We ran LC-ωPBE-D3(BJ)/SMD//B3LYP-D4 on the aqueous cleavage of the Si-N bond of Si(NH2)3-NHSiH3 (a cluster model of silicon nitride) by HF (3 further explicit waters, etchant at 1 mol/L, associative path) (remark: this method missed its lab check; the change with temperature is unreliable; probably overstates the barrier, as another protonated group would leave first; ωB97M-V's Si-N barriers are far below those from measured etch rates) and found that its lg(k/s⁻¹) per bond from Eyring theory at 80 °C and c(etchant) = 1 mol/L is 4.2.
We ran LDA on r2SCAN+rVV10 geometries on a free-standing (111) film of 2 cation layers cut from polar orthorhombic (Pca21) HfO2 (polar axis c, with 4 H2O taken up on each face per 45 Å² cell) (remark: not checked against measurements) and found that its total energy of the corresponding bulk phase relative to the bulk m-phase (P21/c) is 48.6 meV per cation.
We ran ωB97M-V//ωB97X-D3(BJ) on the gas-phase dissociation TaCl4(OMe)⁺ → TaCl3(OMe)⁺ + Cl (remark: not checked against measurements) and found that its energy of dissociation at 0 K is 0.53 eV.
When a Ru monomer at a triangular-microfacet B step of Ru(0001) with every third edge atom replaced by Sb is calculated with RPBE (remark: the same calculation in r2SCAN+rVV10 missed its lab check on barriers; the adatom is metastable, as it's lower once it enters or rearranges the surface; it may sink or react before it hops; functionals disagree on its spin; the added element's arrangement is assumed), the upper-terrace diffusion barrier (hopping) is 0.797 eV, the diffusion barrier for hopping along the lower step edge is 0.806 eV, the step-down diffusion barrier via the hopping mechanism, relative to the upper-edge site is 0.690 eV, the Ehrlich-Schwoebel (ES) barrier, hopping mechanism, as descent saddle minus terrace saddle is 0.364 eV, the exchange barrier for interlayer transport down the step, measured from the upper-edge site is 0.559 eV and the ES barrier for descent by exchange, E_saddle(step) − E_saddle(terrace) is 0.233 eV.
We ran PBE0-D3(BJ)/SMD//B3LYP-D4 on the aq. reaction producing CH3COOH + Si(OH)(SiH3)(SnH3)(OSiH3) from CH3C(O)OOH + Si(OH)(SiH3)2(SnH3) (undissociated molecules at 1 mol/L in pure water, no explicit solvent) (remark: checked against only a few measurements) and found that its ΔG at 25 °C is -487.8 kJ/mol.
We ran HSE06 on r2SCAN geometries on an In atom (bonded to 7 O; 3.72 Å from the defect) at an O vacancy (charge 0; the missing O was bonded to 3 In; nearest metals In at 1.8 Å, In at 1.8 Å, In at 2.5 Å, In at 3.4 Å and In at 3.7 Å) in amorphous form of In2O3 (remark: such values missed their lab check, which had only other elements; a learned potential made the glass) and found that its ¹¹⁵In quadrupole coupling C_Q (eQV_zz/h) is -90 MHz.
When the aqueous [Sn(OH)3]⁻ ion (trigonal pyramidal, singlet) is calculated with ωB97M-V/SMD//B3LYP-D4 with no outer waters, the lowest Sn–OH WBI is 0.56 and the max Wiberg BO for Sn–hydroxo bonds is 0.57.
When the gas-phase dissociative electron attachment e⁻ + Co(CO)(NO)(SMe2) → Co(NO)(SMe2)⁻ + CO is calculated with PBE0-D3(BJ)//ωB97X-D3(BJ) (remark: not checked against measurements), the thermochemical threshold at 0 K is 1.45 eV.
When a free-standing 1.32 nm diameter [100] nanowire of gold in Fm-3m (32 atoms per repeat) is calculated with RPBE on rescaled r2SCAN geometries (remark: this method missed its lab check on elements' work functions), the work function Φ is 4.84 eV.
When the reaction O-H* + O-Si(SiCl3)Cl2* → (O)2Si(SiCl3)Cl* + HCl (later ligand exchange; following O-H* + Si2Cl6 → O-Si(SiCl3)Cl2* + HCl; the grafted Si is bonded to one O of the surface; SiCl3 = trichlorosilyl) on Si(100)-2×1 covered by OH and H (one each per dimer), same-side OH arrangement along the dimer row (1.18 nm² cell) is calculated with ωB97M-V//r2SCAN+rVV10 with a CCSD(T) cluster correction (remark: not checked against measurements; includes a rearrangement after desorption; may be largely strain), the desorption energy E_des (gaseous product) is -0.18 eV.
We ran rev-vdW-DF2 on surface-bound BBB on silicon-terminated NiSi2(111) (remark: the surface itself rearranges) and found that its d(B_ads–Si_surf), shortest is 1.96 angstrom, its d(B_ads–Ni_surf), shortest is 2.04 angstrom and its maximum B-B bond length within the adsorbate is 1.68 angstrom.
When an In atom (bonded to 5 O; 2.72 Å from the defect) at interstitial H (charge -1; as a hydroxyl; nearest metals Zn at 2.1 Å, Zn at 2.3 Å, Ga at 2.3 Å, In at 2.7 Å and In at 3.0 Å) in In-Ga-Zn oxide (amorphous, 2:1:1 metal atomic ratio) is calculated with r2SCAN (remark: such values missed their lab check, which had only other elements; a learned potential made the glass; it may ionize in a larger cell; metals trap two of the electrons, and in HSE06 such forms are almost never as stable as charge +1; the sign means little, as η is near 1), the ¹¹⁵In quadrupole coupling C_Q (eQV_zz/h) is 34 MHz and the electric field gradient asymmetry parameter is 0.92.
When a B atom (bonded to 4 H and B, and to Ru of the surface) of intact adsorbed B2H6 on pristine RuAl (110) facet (coverage 1.00 per nm²) is calculated with r2SCAN ΔSCF on r2SCAN+rVV10 geometries (remark: not checked against measurements; at best metastable, as a reacted form is lower), the chemical shift of the boron 1s binding energy relative to B with 4 H and one B as neighbours in B2H6 vapour after adding the work function of the surface without adsorbate is -2.18 eV, the initial-state part of the B 1s XPS chemical shift relative to boron with 4 H and one B as bonded neighbors in B2H6 vapor (work function of the surface before adsorption added) is 1.76 eV and the final-state contribution ΔE_final to the B 1s BE shift from B bonded to 4 H and B in gaseous B2H6 (vacuum-referenced by adding the adsorbate-free surface's work function) is -3.94 eV.
When the model's 29 Si atoms bonded to four O in the amorphous SiO2 in a stack of model 2 of the SiO2/Si(001) interface is calculated with PBEsol on HSE06 geometries (remark: atoms' shifts narrowly missed their lab check; one small model of the interface; the frozen core made Si's shifts 12% too large in test molecules; includes this model's interface dipole), the average initial-state Si 2p core-level binding energy shift with respect to the mean line position within the silicon is 1.49 eV, the minimum initial-state Si 2p core-level shift relative to the mean line inside the Si is 1.14 eV and the highest initial-state silicon 2p binding energy minus the corresponding mean inside the Si is 1.97 eV.
When MeSO3H adsorbed on amorphous Si3N4 with 4.3 NH2 and 4.3 NH per nm² (coverage 0.86 per nm², intact) is calculated with HSE06-D3//r2SCAN+rVV10 (remark: not checked against measurements; one small patch, and a learned potential made the glass; the surface is metastable, as it has a lower form; at best metastable, as a reacted form is lower in r2SCAN+rVV10), the adsorption energy (negative if bound) is -0.74 eV.
When the aqueous reaction CH3COOH + Ga(OH)2(OGa(OH)2(H2O))(H2O) → Ga(OH)2(OC(O)(CH3))(H2O) + Ga(OH)3(H2O) (undissociated molecules at 1 mol/L in pure water, no explicit solvent) is calculated with DLPNO-CCSD(T)/CBS//B3LYP-D4 plus ωB97M-V/SMD solvation (remark: checked against only a few measurements), the ΔG at 25 °C is 22.4 kJ/mol.
When the appearance of S⁺ from gaseous HfS2 under electron impact (co-products: HfS + 2 e⁻) is calculated with PBE0-D3(BJ)//ωB97X-D3(BJ) (remark: not checked against measurements), the thermochemical threshold at 0 K is 15.12 eV.
We ran rev-vdW-DF2 on silver substituted for one ruthenium atom 2.2 Å beneath the CsCl-type RuSi(110) surface terminated by both ruthenium and silicon and found that its height of Ag relative to the top atomic plane of the clean surface is -2.14 angstrom, its off-site relaxation distance of silver is 0.07 angstrom, its Ag–Si nearest-neighbour distance is 2.62 angstrom, its Ag–Ru nearest-neighbour distance is 2.80 angstrom, its Bader charge on Ag is -0.23 e and its maximum host-atom displacement Δr_max is 0.30 angstrom.
We ran ωB97M-V//ωB97X-D3(BJ) on the gas-phase dissociation Ru(allyl)Cl(CO) → RuCl(CO) + allyl (remark: not checked against measurements; a ground state's spin is unsure) and found that its bond dissociation energy D_0 is 3.16 eV.
We ran r2SCAN+rVV10 on adsorption structure of N2 on bare, non-hydroxylated m-ZrO2(-111) (coverage 0.75 per nm², intact) and found that its net atoms-in-molecules (Bader) charge on the adsorbate is -0.01 e and its vacuum level shift ΔE_vac due to adsorption is -0.15 eV.
When gaseous MoOCl(NMe2) (name: chloro(dimethylamido)oxomolybdenum) is calculated with r2SCAN-D4//ωB97X-D3(BJ) (remark: not checked against measurements), the first VDE of the corresponding monoanion is 1.32 eV.
We ran r2SCAN+rVV10 on the reaction O-H* + MoO2(acac)2 → O-MoO(OH)(acac)2* (MoO2(acac)2 = bis(acetylacetonato)dioxomolybdenum) on amorphous Ta2O5 with 4.7 OH per nm² (1.27 nm² cell) (remark: one patch of a glass that a learned potential made; the slab has a lower form) and found that its dTS(H–O) of the bond formed in the reaction is 1.19 angstrom, its dTS(Mo–O) of the bond formed in the reaction is 2.15 angstrom, its dTS(O–H) of the bond cleaved in the reaction is 1.20 angstrom and its lower bound on the magnitude of the imaginary vibrational frequency at the transition state is 428 cm-1.
We ran HSE06 on r2SCAN geometries on an O atom (bonded to 3 In; 3.05 Å from the defect) at an O vacancy holding two H (charge +2; as one H on metal and a hydroxyl; the missing O was bonded to 3 In; nearest metals In at 2.1 Å, In at 2.1 Å, In at 2.3 Å, In at 3.4 Å and In at 3.6 Å) in amorphous indium-zinc oxide (5:1 In:Zn) (remark: such values missed their lab check; a learned potential made the glass; includes a lasting rearrangement of the glass) and found that its ¹⁷O quadrupolar coupling constant C_Q is 5.44 MHz.
We ran PBE0-D3(BJ)//ωB97X-D3(BJ) on the gas-phase dissociation IrCl(NH2) → IrCl + NH2 (remark: not checked against measurements; a ground state's spin is unsure) and found that its bond dissociation energy D_0 is 3.46 eV.